Compound  Symmetry  System  Method  Lattice constant a [angstrom]  Density ρ [g/cm3]  Mean nearest-neighbour (NN) spacing [angstrom]  Shortest Li–neighbor distance in the first coordination shell [angstrom]  Longest Li–neighbour distance in the first coordination sphere [angstrom]  ΔV/V [%]
Li2InSn  Fm-3m  at 8 GPa  PBEsol  6.408  6.245  2.775  2.775  2.775  -13.62